{"compound": "hexagonal ScTiSnN", "space_group": "#187", "method": "r²SCAN", "lattice constant a [Å]": 3.205, "lattice constant c [Å]": 13.98, "density [g/cm³]": 6.026, "mean distance to the nearest neighbour [Å]": 2.372}
{"compound": "rhombohedral ZrSn2Se6", "space_group": "#148", "method": "r²SCAN+D3(BJ)", "lattice constant a [Å]": 6.631, "lattice constant c [Å]": 18.77, "density [g/cm³]": 5.592, "mean distance to the nearest neighbour [Å]": 2.710}